Computed values

| compound | space group | theory | density of states within about 0.4 eV of the Fermi level [states/eV per atom] |
|---|---|---|---|
| Hf3Zr2NbN6 | P3m1 | rSCAN | 0.273 |